Simulation summary

Calculations on F on the O site (FO) (next to 2 Hf and 1 Nb) in HfNbO4 in No. 113 (1 in 16) with r²SCAN yield a substitution energy of 0.57 eV.
With optPBE-vdW, we obtain for P on the N site (PN) in TaN in No. 109 (1 in 18) (remark: doubtful: it includes the strain energy of another functional's geometry) a substitution energy of 2.91 eV.
Calculations on Bi on the As site (BiAs) in CdAs2 in No. 98 (1 in 16) with MACE-MPA-0 (machine-learned potential) yield a substitution energy of 0.36 eV.
Calculations on Si on the Al site (SiAl) (site 1 of 3) in PtCuAl6 in No. 47 (1 in 24) with PET-OMat-S (machine-learned potential) yield a substitution energy of 0.34 eV.